Calculated properties

## substrate-free HfO2 film 8 cation layers thick, cut parallel to the (101) plane of the non-polar Pbcn crystal, indices based on a 4.9 × 5.7 × 5.2 Å unit cell, bare surfaces
one-shot HSE06 on r2SCAN+rVV10 orbitals and geometries results
remark: not checked against measurements
surface energy (mean of both faces): 1.64 J/m2
energy relative to the bulk monoclinic (P21/c) phase: 587.4 meV per cation
energy of the crystal that it was cut from relative to the bulk monoclinic (P21/c) phase: 65.4 meV per cation